transition-state theory on ωB97M-V//r2SCAN+rVV10 gives the reaction C5H15N2OSi* + H* → C5H16N2OSi at a full inhibitor layer of tris(dimethylamino)(methyl)silane (bound by SiMe(NMe2)3 + H* → SiC5H15N2* + C2H7N; 1.4 per nm²) on amorphous SiO2 with 4.1 OH/nm² (1.45 nm² surface unit cell) (remark: r2SCAN+rVV10 missed its lab check on layers' densities and losses; no saddle was found; one patch of a glass that a learned potential made; the slab has a lower form; with estimated vibrations) a log10 of the net rate per site in s⁻¹ at 150 °C, for this reaction in the absence of competing ones of -38.8, a log10 of the net rate per site in s⁻¹ at 250 °C, for this reaction in the absence of competing ones of -27.6, a log10 of the net rate per site in s⁻¹ at 350 °C, for this reaction in the absence of competing ones of -20.0 and a log10 of the net rate per site in s⁻¹ at 450 °C, for this reaction in the absence of competing ones of -14.5.